Within DFT-r2SCAN, the 13 O atoms (those within 4 Å of the defect) at an O vacancy (charge 0; the missing O was bonded to 2 In, 1 Ga and 1 Zn; nearest metals Zn at 1.8 Å, Ga at 1.9 Å, In at 2.6 Å, In at 2.6 Å and Ga at 3.3 Å) in a-InGaZnO₄ (low density, 4.75 g/cc) (remark: not checked against measurements; a learned potential made the glass) is found to have a mean initial-state O 1s binding-energy shift (relative to the same atoms without the defect) of 0.08 eV.

The 11 non-hydroxyl O atoms (those within 4 Å of the defect) at interstitial H (charge -1; as a hydroxyl; nearest metals Zn at 2.5 Å, Zn at 2.6 Å, Zn at 2.7 Å, In at 2.8 Å and Zn at 3.0 Å) in amorphous In-Zn oxide (In:Zn = 1:1) was studied in DFT-r2SCAN (remark: not checked against measurements; a learned potential made the glass; it may ionize in a larger cell; metals trap two of the electrons, and in HSE06 such forms are almost never as stable as charge +1; includes a lasting rearrangement of the glass; without the cell's charged background, about 0.2 eV higher per unit of positive charge), where its mean initial-state O 1s binding-energy shift (relative to the same atoms without the defect) equals -0.16 eV.

The 17 O atoms (those within 4 Å of the defect) at an O vacancy holding two H (charge 0; as two H on metals; the missing O was bonded to 3 Ga; nearest metals Ga at 1.8 Å, Ga at 2.0 Å, Ga at 2.4 Å, Ga at 2.8 Å and Zn at 3.2 Å) in In-Ga-Zn oxide (amorphous, 1:4:1 metal atomic ratio) was studied in DFT-r2SCAN (remark: not checked against measurements; a learned potential made the glass), where its mean initial-state O 1s binding-energy shift (relative to the same atoms without the defect) equals -0.06 eV.

The 12 non-hydroxyl O atoms (those within 4 Å of the defect) at interstitial H (charge -1; as a hydroxyl; nearest metals Ga at 2.5 Å, Ga at 2.5 Å, Ga at 2.8 Å, Ga at 3.0 Å and Ga at 3.0 Å) in amorphous Ga₂O₃ was studied in DFT-r2SCAN (remark: not checked against measurements; a learned potential made the glass; metals trap two of the electrons, and in HSE06 such forms are almost never as stable as charge +1; includes a lasting rearrangement of the glass; without the cell's charged background, about 0.2 eV higher per unit of positive charge), where its mean initial-state O 1s binding-energy shift (relative to the same atoms without the defect) equals -0.16 eV.

Within PBEsol on HSE06 geometries, the model's 6 O atoms bonded to one Hf and one Si in the amorphous SiO2 on the channel's upper face in a stack of HfO2/SiO2 on Si0.75Ge0.25(001) strained to Si (remark: atoms' shifts narrowly missed their lab check; one small model of the interface; the alloy is an ordered stand-in) is found to have a mean initial-state O 1s binding-energy shift (relative to the mean line inside the amorphous SiO2 on the channel's upper face) of -0.51 eV, a lowest initial-state O 1s binding-energy shift (relative to the mean line inside the amorphous SiO2 on the channel's upper face) of -0.94 eV and a highest initial-state O 1s binding-energy shift (relative to the mean line inside the amorphous SiO2 on the channel's upper face) of -0.14 eV.

The model's 6 O atoms bonded to one Hf and one Si in the amorphous SiO2 on the channel's lower face in a stack of HfO₂/SiO₂ gate stack on Si(001) was studied in PBEsol on HSE06 geometries (remark: atoms' shifts narrowly missed their lab check; one small model of the interface; includes this model's interface dipole), where its mean initial-state O 1s binding-energy shift (relative to the mean line inside the amorphous SiO2 on the channel's upper face) equals -0.71 eV, its lowest initial-state O 1s binding-energy shift (relative to the mean line inside the amorphous SiO2 on the channel's upper face) equals -0.82 eV and its highest initial-state O 1s binding-energy shift (relative to the mean line inside the amorphous SiO2 on the channel's upper face) equals -0.54 eV.

Within DFT-r2SCAN, the 12 non-hydroxyl O atoms (those within 4 Å of the defect) at interstitial H (charge +1; as a hydroxyl; nearest metals Zn at 2.5 Å, Zn at 2.5 Å, Zn at 2.6 Å, Zn at 2.7 Å and Zn at 2.8 Å) in amorphous indium zinc oxide with an atomic In:Zn ratio of 1:5 (remark: not checked against measurements; a learned potential made the glass; includes a lasting rearrangement of the glass; without the cell's charged background, about 0.2 eV higher per unit of positive charge) is found to have a mean initial-state O 1s binding-energy shift (relative to the same atoms without the defect) of 0.11 eV.

The 18 non-hydroxyl O atoms (those within 4 Å of the defect) at an O vacancy holding two H (charge +2; as one H on metal and a hydroxyl; the missing O was bonded to 3 In; nearest metals In at 1.8 Å, In at 2.3 Å, In at 2.3 Å, In at 3.2 Å and In at 3.6 Å) in In-Ga-Zn oxide (amorphous, 10:1:1 metal atomic ratio) was studied in DFT-r2SCAN (remark: not checked against measurements; a learned potential made the glass; without the cell's charged background, about 0.2 eV higher per unit of positive charge), where its mean initial-state O 1s binding-energy shift (relative to the same atoms without the defect) equals 0.19 eV.